InBiV2O8 (space group P2/c), 2/2 superlattice | DFT-r2SCAN | lowest photon energy hν with α ≥ 10 μm⁻¹: 2.724 eV | R at 589 nm: 22.42 % | refractive index n (λ = 589 nm): 2.799 | absorption index k at 589 nm: 0.000 | refractive index n (λ = 193 nm): 2.512